Simulation summary

According to LDA on r²SCAN+rVV10 geometries, a wurtzite-phase AlN (0001) layer between two grounded Al-terminated NiAl (001) contacts (monodomain ferroelectric 8 cation layers thick, CsCl-type NiAl constrained to its in-plane lattice, abrupt interfaces) (remark: the same calculation in HSE06 missed its lab check; the electrode is strained by up to 6.0%) has a φ_Bn at the interface where P points from the electrode into the film of 1.53 eV, a φ_Bn at the interface where P points from the film into the electrode of 2.38 eV, a hole Schottky barrier height with polarization pointing away from the interface of 2.82 eV and an E_F − E_V at the interface that the polarisation points towards of 1.97 eV.
According to PBEsol with a finer k-mesh on r²SCAN+rVV10 geometries, tetragonal (P4mm) KNbO3(001) sandwiched between IrO2-terminated SrIrO3(001) electrodes under short-circuit conditions (t_FE = 17 cation layers, KO-terminated, cubic perovskite SrIrO3 strained to the FE lattice, sharp interfaces, single domain) (remark: the same calculation in HSE06 missed its lab check; sensitive to spin; a band edge may be pinned at the Fermi level) has a φ_Bn at the interface where P points from the electrode into the film of 0.98 eV, a φ_Bn at the interface where P points from the film into the electrode of 0.13 eV, a hole Schottky barrier height with polarization pointing away from the interface of 0.56 eV and an E_F − E_V at the interface that the polarisation points towards of 1.41 eV.
According to r²SCAN+rVV10, an MFM capacitor of tetragonal (P4mm) PbTiO3 (001) with its Rh-terminated RhAl(001) top and bottom electrodes shorted (16 cation planes thick, ending in TiO2 below and PbO above, CsCl-type RhAl strained to fit the film, abrupt single-domain model, polarized away from the top interface) (remark: the same calculation in HSE06 missed its lab check; the electrode is strained by up to 7.8%; carriers spilled into the film in r2SCAN+rVV10, so barriers and fields reflect a pinned band edge, not the interface) has a φ_Bn at the interface where P points from the electrode into the film of 0.80 eV, a φ_Bn at the interface where P points from the film into the electrode of -0.34 eV, a hole Schottky barrier height with polarization pointing away from the interface of 1.19 eV and an E_F − E_V at the interface that the polarisation points towards of 2.34 eV.
At the r²SCAN+rVV10 level, tetragonal (P4mm) BaTiO3(001) sandwiched between SrO-terminated SrMoO3(001) electrodes under short-circuit conditions (t_FE = 17 cation layers, TiO2-terminated, cubic perovskite SrMoO3 strained to the FE lattice, sharp interfaces, single domain) (remark: the same calculation in HSE06 missed its lab check; carriers spilled into the film in r2SCAN+rVV10, so barriers and fields reflect a pinned band edge, not the interface) shows a φ_Bn at the interface where P points from the electrode into the film of 0.16 eV, a φ_Bn at the interface where P points from the film into the electrode of -0.31 eV, a hole Schottky barrier height with polarization pointing away from the interface of 2.04 eV and an E_F − E_V at the interface that the polarisation points towards of 2.52 eV.
At the RPBE on r²SCAN+rVV10 geometries level, a wurtzite-phase GaN (0001) layer between two grounded N-terminated ZrN (111) contacts (single-domain slab with 8 cation planes, ZrN in the NaCl structure strained to fit it, atomically abrupt interfaces) (remark: the same calculation in HSE06 missed its lab check; carriers spilled into the film in r2SCAN+rVV10, so barriers and fields reflect a pinned band edge, not the interface; in GaN, electron barriers came out too high and hole barriers too low) shows a φ_Bn at the interface where P points from the electrode into the film of -0.55 eV, a φ_Bn at the interface where P points from the film into the electrode of 0.56 eV, a hole Schottky barrier height with polarization pointing away from the interface of 2.56 eV and an E_F − E_V at the interface that the polarisation points towards of 1.45 eV.
At the PBEsol with a finer k-mesh on r²SCAN+rVV10 geometries level, a wurtzite-phase GaN (0001) layer between two grounded Nb-terminated NbN (111) contacts (monodomain film 8 cation layers thick, rock-salt-type NbN strained into registry with it) (remark: the same calculation in HSE06 missed its lab check; an interface reacted; a band edge is near the Fermi level in r2SCAN+rVV10, so carriers may spill into the film; in GaN, electron barriers came out too high and hole barriers too low) shows a φ_Bn at the interface where P points from the electrode into the film of 0.46 eV, a φ_Bn at the interface where P points from the film into the electrode of -0.05 eV, a hole Schottky barrier height with polarization pointing away from the interface of 1.48 eV and an E_F − E_V at the interface that the polarisation points towards of 1.99 eV.
According to PBEsol with a finer k-mesh on r²SCAN+rVV10 geometries, an MFM capacitor of tetragonal (P4mm) PbTiO3 (001) with its Ni-terminated NiAl(001) top and bottom electrodes shorted (TiO2-terminated film of 17 cation planes, NiAl electrodes (CsCl structure) coherently strained to the film, sharp interfaces, monodomain) (remark: the same calculation in HSE06 missed its lab check; carriers spilled into the film in r2SCAN+rVV10, so barriers and fields reflect a pinned band edge, not the interface) has a φ_Bn at the interface where P points from the electrode into the film of 0.61 eV, a φ_Bn at the interface where P points from the film into the electrode of -0.37 eV, a hole Schottky barrier height with polarization pointing away from the interface of 1.03 eV and an E_F − E_V at the interface that the polarisation points towards of 2.01 eV.
At the RPBE on r²SCAN+rVV10 geometries level, a shorted capacitor of polar (Pca21) ZrO2 (001) between Ta(110) electrodes (8 cation planes thick, bcc Ta strained to fit the film, abrupt single-domain model, polarization counted from cubic fluorite) (remark: the same calculation in HSE06 missed its lab check) shows a φ_Bn at the interface where P points from the electrode into the film of 0.90 eV, a φ_Bn at the interface where P points from the film into the electrode of 1.10 eV, a hole Schottky barrier height with polarization pointing away from the interface of 3.07 eV and an E_F − E_V at the interface that the polarisation points towards of 2.88 eV.